| compound | symmetry | functional | lowest optical-branch frequency at the BZ center (negative for an imaginary mode) [cm-1] |
|---|---|---|---|
| CuLaSb2 | P4/nmm, #129 | hybrid DFT (HSE06) | 45.21 |
| InAgSc2 | Fm-3m, #225 | HISS | 78.23 |